r²SCAN-D4//ωB97X-D3(BJ) gives the gas-phase ion-pair formation e⁻ + SH(NEt2) → S(NEt2)⁺ + H⁻ + e⁻ (remark: not checked against measurements) a thermodynamic threshold energy at 0 K of 9.55 eV.
B2GP-PLYP-D3(BJ)//ωB97X-D3(BJ) gives the gas-phase dissociative electron attachment e⁻ + CF3CH2CHF2 → CHF2CH2CF2 + F⁻ (parent molecule: 1,1,1,3,3-pentafluoropropane) (remark: not checked against measurements) a thermodynamic threshold energy at 0 K of 1.92 eV.
r²SCAN-D4//ωB97X-D3(BJ) predicts that the gas-phase dissociative ionization e⁻ + Cu(acac)(PF3) → Cu(acac)⁺ + PF3 + 2 e⁻ (acac: acetylacetonato) (remark: not checked against measurements; the double hybrid and the other functionals disagree) has a thermodynamic threshold energy at 0 K of 9.08 eV.
ωB97M-V//ωB97X-D3(BJ) gives the gas-phase dissociative ionization e⁻ + Al(tBu)2 → Al(tBu)⁺ + tBu + 2 e⁻ (remark: not checked against measurements) a thermodynamic threshold energy at 0 K of 8.14 eV.